Computed values

At the r2SCAN+U level, W₂TiO₆ in P2₁/c, no. 14 shows a formation energy from the elements of -2.42 eV/atom. At the hybrid DFT (HSE06) level, V₂GaInO₆ in Pna2₁, no. 33 shows a formation energy from the elements of -2.27 eV/atom. According to DFT (r2SCAN), NiTaB in Cmcm, no. 63 has a K0 of 273 GPa. According to hybrid DFT (HSE06), NiGe₂O₅ in P-1, no. 2 has a computed smallest direct gap of 4.26 eV and a mass per unit volume of 5.83 g/cc.